crystal  space group  theory  interband ε_2 averaged over 800–2500 nm
Mo3Al2GeSi3  C2  r2SCAN  10